Formula & Space group & System & Functional & Remark & Result \\
\hline
amorphous GeSe2 & - & reaction Se-Se + HBr → Se-Br + H-Se of one molecule with one Se-Se bond, at one 2.34 Å bond picked for a low transition state and for a low product, with the attacked Se bonded to 1 Se and 1 Ge, and the leaving Se to 1 Se and 1 Ge at an angle of 101° to the bond & transition-state theory on r²SCAN+rVV10 & not checked against measurements; a learned potential made the glass; other bonds change too; may be several orders of magnitude too high; the highest of 2 saddles; no tunnelling or back reaction & decadic logarithm of the rate coefficient in s⁻¹ for a molecule in the site neighbouring the bond at 25 °C -5.7 \\
cuprite cuprous oxide & - & substitutional chlorine on the oxygen site complexed with an interstitial hydrogen atom, defect charge of 0 & r2SCAN & such values missed their lab check & O 1s XPS binding energy shift from the pristine host (initial-state approximation, one atom 3.5 Å away from the defect center) -0.37 eV; O 1s XPS binding energy shift from the pristine host (initial-state approximation, one atom 3.8 Å away from the defect center) -0.31 eV; O 1s XPS binding energy shift from the pristine host (initial-state approximation, one atom 4.7 Å away from the defect center) -0.24 eV \\
HfOsGe & P$\bar{6}$2m & - & RPBE & not checked against measurements; the lattice has imaginary phonons at 295 K in one or more functionals & G/A (ballistic) across (0001) 0.735 ×10¹⁵ S/m²; G/A (ballistic) across (10$\bar{1}$0) 0.226 ×10¹⁵ S/m²; G/A (ballistic) across (11$\bar{2}$0) 0.225 ×10¹⁵ S/m²; G/A (ballistic) across (10$\bar{1}$1) 0.640 ×10¹⁵ S/m²; ballistic conductance per area, mean over all planes 0.456 ×10¹⁵ S/m² \\
amorphous SiO$_2$ slab bearing 1.4 free OH groups per square nanometer & - & one impact of a neutral 50 eV Ar atom, incident along the normal, aimed at a point 0.1 Å from the highest Si atom, on a line that passes 1.28 Å from O at the top and 1.96 Å from H 0.1 Å above the top, slab at 0 K, at the moment of the greatest force on the projectile & RPBE on r²SCAN geometries & not checked against measurements; one trajectory, not a mean; a learned potential made the glass & potential energy V (zero for the slab at rest with the projectile far away) 24.65 eV \\
wurtzite GaN & P63mc & Sn on Ga's site next to a vacancy of Ga, charge 0, spin 1, about Cs symmetry, nucleus: N with 3 Ga at 1.92 to 1.93 Å, with the most spin, mean of 2 alike & HSE06 & - & ¹⁴N HFC principal value A$_{ii}$ (lowest in magnitude) -0.84 MHz; ¹⁴N HFC principal value A$_{ii}$ (second largest in magnitude) -0.97 MHz; ¹⁴N HFC tensor principal value of greatest magnitude 57.5 MHz; core polarisation term of the ¹⁴N isotropic HFCC -19.9 MHz \\
Pd_3 cluster on TiN(111) with F at 100% of the next-layer N sites & - & without surface reaction & RPBE & the same calculation in r2SCAN+rVV10 missed its lab check; rests on an intact structure that is metastable against reacting with the surface; an idealized termination & E(heaped or upright) − E(flat-lying) 0.01 eV \\
reaction of the HF$_2$⁻ anion with Ge(SiH$_3$)(OH)$_2$–SiH$_3$ (model compound for SiGe) that cleaves the Ge–Si linkage in water & - & 6 additional explicit water molecules, 1 M etchant, associative mechanism & PBE0-D3(BJ)/SMD//B3LYP-D4 & this method missed its lab check & Gibbs free energy of the reactant complex relative to the separated reactants at 25 °C 10.1 kJ mol⁻¹; Gibbs energy change from the separated reactants to the first intermediate (adduct) at 25 °C 41.2 kJ mol⁻¹; ΔG‡(TS2) with respect to the separated reactants for Ge–Si bond scission at 25 °C 131.0 kJ mol⁻¹; ΔG(IM2) relative to isolated reactants (bond cleaved, new group on central atom, T = 25 °C) 124.5 kJ mol⁻¹; ΔG‡ of TS3 (step with 2 H transfers) with respect to the separated reactants at 25 °C 127.7 kJ mol⁻¹; free energy of the product complex with respect to the isolated reactants at 25 °C 8.3 kJ mol⁻¹ \\
4H-silicon carbide & - & substitutional fluorine on the carbon site complexed with substitutional gallium on the silicon site, 4H polytype, charge +1, spin 1/2, on the hexagonal site of Si and the quasi-cubic site of C, about C1 symmetry, nucleus: Si with 4 C at 1.88 to 1.89 Å, 2.91 Å from the atom with the most spin & DD-PBE0 on HSE06 geometries & this charge is never the stable one; the isotropic part lacks core polarization & ²⁹Si Fermi contact term -31.6 MHz; ²⁹Si anisotropic hyperfine parameter b (with A∥ = a + 2b) -1.98 MHz \\
(0001)-oriented β-Si$_3$N$_4$ with a mixed surface termination of F (6.0 per nm²) and NH (6.0 per nm²) & - & ligand transfer F* + AlCl3 → Cl* + AlFCl2, which hands Cl to a top Si atom (originally bonded to 3 N and 1 F), 1.50 nm² surface cell & ωB97M-V//r²SCAN+rVV10 with a CCSD(T) cluster correction & r2SCAN+rVV10 missed its lab check on barriers; a higher saddle may lie on the way; the saddle covers only part of the step; the saddle may be that of another motion & forward activation barrier starting from the adsorbed reactant 0.99 eV; E$_{TS}$ − E$_{separated}$ reactants -0.05 eV; reverse barrier from the adsorbed products 0.69 eV; overall barrier including desorption (largest rise from any state to a later one) 1.42 eV \\
perovskite BaZrO$_3$ with 2 Sc substituting for Zr and 1 O vacancy per 8 formula units & - & most favourable arrangement found, vanishing stress tensor, Amm2, pseudocubic setting a ≤ b ≤ c, single domain at 0 K, mechanically clamped & LDA & the same calculation in r2SCAN+rVV10 missed its lab check; functionals disagree on whether it's polar; the cell is polar, so this may be a frozen ferroelectric's response & average total (electronic + ionic) dielectric constant 41.6; static dielectric constant along a 39.5; static relative permittivity along the b axis 39.5; static dielectric tensor component ε$_{cc}$ 45.9 \\
MoP & P-6m2 & Mn migration by the interstitial mechanism & r2SCAN & - & Bader charge on Mn at the saddle point 0.48 e; μ(Mn) at the transition state 2.27 μ_B; transition-state relaxation volume 16.8 Å3; shortest Mn-Mo interatomic distance at the saddle point 2.22 Å; shortest Mn-P interatomic distance at the saddle point 2.45 Å \\
monoclinic (P21/c) HfO2 with Sr on 3.12% of the cation sites and compensating vacancies on 1.56% of the O sites & - & clamped to the polar phase's (001) plane at +2% biaxial strain, in its own lowest orientation, one quasi-random Hf31SrO63 cell & HSE06 on r²SCAN+rVV10 geometries & not checked against measurements & HOMO offset relative to the polar Pca2_1 film, with levels aligned at the anions 0.02 eV; CBO with respect to the polar Pca21 film, aligned at the anions 0.30 eV \\
quartz-type germanium dioxide & - & substitutional nitrogen on the oxygen site complexed with substitutional nitrogen on the oxygen site, charge -1, spin 1/2, about C1 symmetry, nucleus: Ge with 3 O at 1.74 to 1.76 Å and 1 N at 1.81 Å, 1.81 Å from the atom with the most spin & PBEsol on HSE06 geometries & this charge is never the stable one & ⁷³Ge NQCC (eQV_zz/h) 24.5 MHz; net unpaired spin inside the atomic Voronoi polyhedron 0.002 electrons \\
As vacancy near the HfO$_2$/Ga-terminated GaAs(001) interface & - & depth 1.8 Å into GaAs from interface 1 (top cation-terminated GaAs(001)/HfO$_2$ interface), bonded to 4 Ga & HISS & one site in one model; includes a wider rearrangement of the stack; not converged with the cell's size; the same calculation in HSE06 missed its lab check & effective correlation energy U_eff at charge state -1 0.81 eV \\
zircon-type ZrSiO$_4$ & - & substitutional yttrium on the zirconium site complexed with a missing oxygen atom, charge 0, spin 1/2, about Cs symmetry, nucleus: O with 1 Si at 1.62 Å, 1 Zr at 2.12 Å and 1 Y at 2.34 Å, 3.53 Å from the atom with the most spin, mean of 2 alike & HSE06 & this charge is never the stable one & atomic p spin population ρ$_p$ (PAW sphere) 0.007 electrons \\
excess Ge atom in non-crystalline Ta$_{50}$C$_{25}$N$_{25}$ & - & largest interstitial voids as initial sites, relaxed, arithmetic mean over sites & r2SCAN & a learned potential made the glass & net atomic charge of Ge from Bader analysis, saddle point of the easiest hop -0.21 e; V$_B$(Ge) at the TS of the lowest-E$_a$ hop 16.4 Å3; magnetic moment on Ge at the transition state for the lowest-energy-barrier hop 0 μ_B; d$_{NN}$(Ge) at the saddle point of the lowest-barrier hop 2.02 Å \\